| formula | symmetry | case | functional | lattice constant a [Å] | lattice constant c [Å] | mean distance from the doped site to its 6 nearest neighbours [Å] | change in volume per atom [%] |
|---|---|---|---|---|---|---|---|
| trigonal NbN (niobium nitride) | P-3m1, #164 | substitutional chlorine impurity at the nitrogen site (Cl_N), substituted fraction x = 1/18 | r2SCAN | 2.947 | 5.906 | 2.427 | 2.504 |